Crystal & Symmetry & Functional & Density of states N(E) averaged over approximately E_F ± 0.4 eV [states/eV per atom] \\
\hline
Cu2Mg2Sn2Sr & R-3m & r2SCAN+D3(BJ) & 0.224 \\